Crystal & System & Method & Remark & Result \\
\hline
the gas-phase dissociative electron attachment e⁻ + PhEt → CH2Ph⁻ + CH3 & parent molecule: ethylbenzene & ωB97M-V//ωB97X-D3(BJ) & not checked against measurements & thermochemical threshold energy at 0 K 2.46 eV \\
the reaction Al(CH3)3Cl* → Al(CH3)2Cl* + CH3* on Al-terminated θ-CuAl2(001) & - & harmonic transition-state theory on rev-vdW-DF2 & this method missed its lab check on barriers; the saddle has no imaginary mode on a rigid slab; an earlier saddle may be higher & log10 of the forward rate constant in s⁻¹ (200 °C) 9.2; log10 of the forward rate constant in s⁻¹ (300 °C) 9.7; log10 of the forward rate constant in s⁻¹ (400 °C) 10.1; log10 of the backward rate constant in s⁻¹ (300 °C, per site at unit coverages) 4.6 \\
single Ir atom on free-standing ML 1T-SnS2 with a top-bottom S vacancy pair at the shortest possible separation & where it lands, in a periodic sheet of 46 atoms & HSE06+rVV10 on r²SCAN+rVV10 geometries & - & highest filled level relative to the vacuum (on the atom's side) -6.11 eV; lowest empty level relative to the vacuum (on the atom's side) -5.26 eV \\
dissociation of Ru(CO)(N2)⁺ into Ru(CO) and N2⁺ in the gas phase & - & ωB97M-V//ωB97X-D3(BJ) & not checked against measurements; unsure, as CCSD(T) disagrees & dissociation energy at 0 K 9.46 eV \\